Be<sub>2</sub>ScWS<sub>3</sub>O<sub>3</sub> (space group No. 1) by DFT-r2SCAN → average volume per atom 13 Å³ per atom
Ag<sub>2</sub>Pd<sub>3</sub>Sn<sub>2</sub> (space group No. 160) by DFT-r2SCAN → ΔH<sub>f</sub> -0.3 eV per atom
Ba<sub>4</sub>SbBiO (space group No. 107) by DFT-r2SCAN (remark: without LO-TO splitting) → highest optical phonon frequency at Γ 235 cm^-1
Hf<sub>3</sub>ZrS<sub>2</sub> (space group No. 164) by DFT-r2SCAN → electronic DOS in a window of about ±0.4 eV centered on the Fermi energy 0.307 states/eV per atom, highest zone-center phonon frequency of the computed cell 364.6 cm^-1, mixing energy relative to Zr<sub>2</sub>S and Hf<sub>2</sub>S in the P-3m1 structure 2.323 meV per atom
B20 PtAl (space group No. 198), -1.6% (111) biaxial strain by DFT-r2SCAN → average volume per atom 14 Å³ per atom
Zr<sub>3</sub>S<sub>2</sub>Se<sub>4</sub> (space group No. 146), P = 1 GPa by HSE06+D3 → computed min. direct gap 1.836 eV
CsCdTlCl<sub>6</sub> (space group No. 149), +1.5% (0001) biaxial strain by DFT-PBEsol → lowest q = 0 optical phonon frequency ν<sub>opt</sub> (minus sign if imaginary) 39.49 cm^-1, average electronic part of the relative permittivity 2.991, isotropically averaged refractive index n(λ → ∞) 1.729
sulvanite-type copper vanadium telluride (space group No. 215) by DFT-PBEsol → Voigt-Reuss-Hill Poisson ratio ν<sub>VRH</sub> 0.260, longitudinal sound speed in the polycrystalline material 3.136 km s⁻¹, aggregate shear-wave velocity V<sub>S</sub> 1.786 km s⁻¹, Θ<sub>D</sub> (elastic) 203.7 K
Nb<sub>2</sub>MoPt (space group No. 71) by SG4 → average volume per atom 16 Å³ per atom
InAlAsSb (space group Pmm2), -1.2% uniaxial strain along [010] by DFT-r2SCAN → average volume per atom 28 Å³ per atom
Cd<sub>2</sub>SnSiP<sub>4</sub> (space group No. 82) by HISS+SOC → computed min. direct gap 2.364 eV
SnSi<sub>3</sub>GeO<sub>9</sub> (space group No. 5) by MACE-MPA-0 (machine-learned potential) → aggregate shear-wave velocity V<sub>S</sub> 2.912 km s⁻¹, Θ<sub>D</sub> (elastic) 423.5 K
Au<sub>2</sub>CdSiSeTe<sub>3</sub> (space group No. 8) by DFT-HSE06 → computed min. direct gap 0.512 eV, m<sub>h</sub>* (harmonic average over directions) 0.159 m_e
In<sub>2</sub>BNSb<sub>2</sub> (space group No. 8) by DFT-r2SCAN → mean distance between the Sb site and its first-shell neighbors 2.405 Å
Ba<sub>2</sub>SbBr (space group No. 123) by MACE-MPA-0 (machine-learned potential) → G<sub>VRH</sub> 15.50 GPa, VRH-averaged elastic modulus E 38.63 GPa, C<sub>11</sub> 40.42 GPa, C<sub>12</sub> 22.68 GPa, C<sub>13</sub> 5.51 GPa, C<sub>33</sub> 83.02 GPa
InGa<sub>3</sub>Sb<sub>2</sub>As<sub>2</sub> (space group No. 156) by PET-OMat-S (machine-learned potential) (remark: metallic, and in good metals electrons carry most of the heat; the lattice part leaves out scattering by electrons, so may be too high) → lowest q = 0 optical phonon frequency ν<sub>opt</sub> (minus sign if imaginary) 35.10 cm^-1, Tr(κ<sub>L</sub>)/3 at 300 K 13.60 W/(m K), κ<sub>lat</sub> ⊥ c at 300 K 14.28 W/(m K), lattice contribution to the c-axis thermal conductivity at 300 K 12.23 W/(m K), lattice thermal conductivity (κ<sub>xx</sub> + κ<sub>yy</sub> + κ<sub>zz</sub>)/3 at 300 K with one isotope per element 13.74 W/(m K)